First-principles data

Calculations on a (010)-oriented Sr$_2$GeNAs surface (space group P2$_1$/m, #11) (5.9 Å thin film) with LDA yield an electron affinity (EA) of 2.54 eV.